ScNb4C4N (I4/mmm); r²SCAN; D_calc 7.06 g/cm^3; energy above the convex hull of competing phases 25 meV per atom; atomization energy per atom 7.43 eV per atom; N(EF) 0.32 per eV per atom
BaSe2 (C2/c); PBEsol, with HSE06's band energies; thermopower magnitude at an electron density of 10¹⁸ cm⁻³ from the same model 430 uV/K; DOS effective mass m*d of electrons with HSE06 band energies 0.79 m_e; acoustic-phonon contribution to the hole resistivity, to the nearest 5% 5 %; hole transport relaxation time τh 4 fs; hole mobility along the highest-mobility axis (full matrix elements) 8 cm² V⁻¹ s⁻¹; thermopower magnitude at a hole density of 10¹⁸ cm⁻³ from the same model 630 uV/K